DFT results

Crystal  Space group  System  Theory  Remark  Result
ordered Ba₀.₂₅Ca₀.₇₅Al₂  P3m1, No. 156  neutral antisite Ca on the Al sublattice (site 2 of 4), cell size N_atoms = 36  r²SCAN+SOC  -  density of states within about 0.4 eV of the Fermi level 0.459 states/eV per atom
Y4O  Pm-3m  Cl substituting for O, 1 in 8  HISS  -  density of states within about 0.4 eV of the Fermi level 1.055 states/eV per atom
CoPtNi₂  I4̄m2, No. 119  (100) surface, film 9.0 angstroms in thickness  DFT-r2SCAN  -  spin polarisation near the Fermi level -72.58 %; largest spin moment on one atom 2.219 μB
NiAuSnSb  P3m1, No. 156  (112̄0) surface, film 4.1 angstroms in thickness  DFT (LDA)  -  work function 4.4 eV
VNICl3  -  S substituting for Cl (site 3 of 3) in a sheet, 16.7% S  PBEsol+U  doubtful  net spin moment of the cell 0.494 μB; largest spin moment on one atom 0.122 μB
MgGa2SiAs4  I-42m  -  MACE-MPA-0 (machine-learned potential)  -  volume 24 Å³/atom
Ga₂Se₂Te  I4₁md, No. 109  Pb substitutional on Ga, 1/12 substitution  DFT-HSE06  -  calculated widest gap near the Fermi level 1.101 eV; calculated gap between filled and empty levels 0.663 eV; net spin moment of the cell 1 μB; largest spin moment on one atom 0.360 μB
Pt₆Cu₅As  Immm, No. 71  -  SevenNet-0 (machine-learned potential)  -  formation energy -0.2 eV/atom
Pd₁₅AuIn₈  Cm, No. 8  -  DFT-r2SCAN  -  density of states within about 0.4 eV of the Fermi level 0.350 states/eV per atom
Hf₂ScNb₅C₈  P1, No. 1  dopants close together  HSE03  doubtful: it includes the strain energy of another functional's geometry  interaction energy of the pair (negative for attraction) -0.100 eV
La₅GaAl₂  I4/mcm, No. 140  neutral Ga vacancy, cell size N_atoms = 32  vdW-DF2  -  density of states within about 0.4 eV of the Fermi level 1.105 states/eV per atom
Ta₃Nb₃Co₄Cu₂  I4/mmm, No. 139  -  HSE12s  doubtful: it includes the strain energy of another functional's geometry  energy of mixing from Ta3Co2Cu and Nb3Co2Cu in the P4/mmm structure -5.200 meV/atom
KRb₂TiCl₆  R3̄, No. 148  -  DFT-PBEsol  -  net magnetic moment 0.1 μB/atom
Ti₂Ni₃Cu₃  R32, No. 155  -  HISS  -  calculated band gap 0.0 eV
Pd₄BiP  Cm, No. 8  -  SCAN+rVV10  doubtful: it includes the strain energy of another functional's geometry  energy of mixing from Pd2P and Pd2Bi in the Cmc21 structure 7.621 meV/atom
BiInF₆  R3̄, No. 148  (112̄0) surface, film 11.7 angstroms in thickness  DFT-r2SCAN  -  ionization energy 8.9 eV
SrZn₃  Pmmn, No. 59  (100) surface, film 6.4 angstroms in thickness  r²SCAN+SOC  -  density of states within about 0.2 eV of the Fermi level 0.506 states/eV per atom
Pt₄In  Imma, No. 74  (001) surface, film 20.8 angstroms in thickness  rev-vdW-DF2  doubtful: it includes the strain energy of another functional's geometry  surface energy 2.0 J/m2
ZrSi2  C2/c  In substituting for Si (next to 4 Si and 4 Zr), 1 in 20  r²SCAN+rVV10+SOC  -  density of states within about 0.4 eV of the Fermi level 0.206 states/eV per atom
CoPt₂  Cmcm, No. 63  (001) surface, film 9.5 angstroms in thickness  DFT-PBEsol  -  density of states within about 0.2 eV of the Fermi level 1.219 states/eV per atom; spin polarisation near the Fermi level -49.67 %; largest spin moment on one atom 2.080 μB
Y₂RuPt₃Ga₄  P4̄m2, No. 115  -  DFT-HSE06  -  density of states within about 0.4 eV of the Fermi level 0.392 states/eV per atom
Hf4NbC5  R-3m  N substituting for C (site 3 of 3), 1 in 20  r²SCAN+D3(BJ)  doubtful: it includes the strain energy of another functional's geometry  substitution energy -1.5 eV
TiCo₂Al₂  I4/mmm, No. 139  -  DFT-PBEsol  -  density of states within about 0.4 eV of the Fermi level 0.932 states/eV per atom; spin polarisation near the Fermi level -28.78 %; largest spin moment on one atom 1.314 μB
Mn₅Rh  P6̄2m, No. 189  (101̄0) surface, film 15.1 angstroms in thickness  WC  -  density of states within about 0.2 eV of the Fermi level 1.280 states/eV per atom
kesterite Cu2ZnGeS4  I-4  Pd substituting for Cu (site 1 of 2), 1 in 8  DFT-r2SCAN  -  lattice constant a 5.303 Å; lattice constant c 10.64 Å; mean distance from the doped site to its 4 nearest neighbours 2.377 Å; change in volume per atom 0.890 %
TiAu4Zn3  P4/mmm  neutral Ti vacancy, 32-atom cell  r²SCAN+SOC  -  density of states within about 0.4 eV of the Fermi level 0.455 states/eV per atom
B₃P₂As  P3m1, No. 156  (112̄0) surface, film 9.8 angstroms in thickness  DFT-PBEsol  -  surface energy 1.9 J/m2
Y₄SiGeS₂  I4̄m2, No. 119  (100) surface, film 11.3 angstroms in thickness  SG4  doubtful: it includes the strain energy of another functional's geometry  surface energy 0.8 J/m2
RhCoP  P4/nmm, No. 129  -  PET-OMat-S (machine-learned potential)  without LO-TO splitting  highest zone-center phonon frequency 466 cm-1
BaSr₂CaSb₂O  I4mm, No. 107  -  MACE-MPA-0 (machine-learned potential)  -  bulk modulus 35 GPa
NbTe₃  P2₁/m, No. 11  -  TM  -  density of states within about 0.4 eV of the Fermi level 0.501 states/eV per atom
VRh₆Al  P4/mmm, No. 123  neutral interstitial H atom, cell size N_atoms = 32  DFT-r2SCAN  -  density of states within about 0.4 eV of the Fermi level 0.724 states/eV per atom